PBEsol (partly with r2SCAN force constants) + T-matrix run on Si, Ga_{Si}, q = -1 (remark: not checked against measurements) finished: lowest resonant phonon-scattering frequency, sharp or broad, from the scattering phase shifts = 2.9 THz
HSE06 (partly with r2SCAN force constants) + T-matrix run on ZnInGaO4 (space group R3m), K on In's site, ordered model, charge -2 (remark: not checked against measurements; the defect's scattering is probably a little low; a charged defect's resonance can depend on the cell's size; the real, disordered material conducts heat much less well) finished: lowest resonant phonon-scattering frequency, sharp or broad, from the scattering phase shifts = 2.5 THz
PBEsol (partly with r2SCAN force constants) + T-matrix run on C (space group Fd-3m), interstitial N, charge -1 (remark: not checked against measurements; from a small supercell, whose images affect the defect strongly) finished: lowest resonant phonon-scattering frequency, sharp or broad, from the scattering phase shifts = 9.7 THz
r2SCAN + T-matrix run on 4H-SiC, Fe_{i}, 4H, q = -2 (remark: not checked against measurements; the defect's scattering is probably a little low; a charged defect's resonance can depend on the cell's size) finished: lowest resonant phonon-scattering frequency, sharp or broad, from the scattering phase shifts = 7.0 THz
HSE06 (partly with r2SCAN force constants) + T-matrix run on InP, Fe_{In}, neutral charge state, spin magnetic moment 5 μB (remark: not checked against measurements; leaves out scattering by the defect's spin or reorientation) finished: lowest resonant phonon-scattering frequency, sharp or broad, from the scattering phase shifts = 2.5 THz
r2SCAN + T-matrix run on diamond-cubic Ge (space group Fd-3m), Se on Ge's site, charge +1, 1 unpaired electron (remark: not checked against measurements; leaves out scattering by the defect's spin or reorientation; sensitive to a small gap between the defect's levels) finished: lowest resonant phonon-scattering frequency, sharp or broad, from the scattering phase shifts = 4.5 THz
PBEsol (partly with r2SCAN force constants) + T-matrix run on beta-Ga2O3 (space group C2/m, #12), N_{O}, O site (CN = 3, incl. 2 Ga_tet), net charge -1 (remark: not checked against measurements; the defect's scattering is probably a little low; a charged defect's resonance can depend on the cell's size) finished: lowest resonant phonon-scattering frequency, sharp or broad, from the scattering phase shifts = 4.4 THz
HSE06 (partly with r2SCAN force constants) + T-matrix run on GaN, Ni_{i}, q = +2, spin state 2S = 2 (remark: not checked against measurements; the defect's scattering is probably a little low; a charged defect's resonance can depend on the cell's size; leaves out scattering by the defect's spin or reorientation) finished: lowest resonant phonon-scattering frequency, sharp or broad, from the scattering phase shifts = 3.7 THz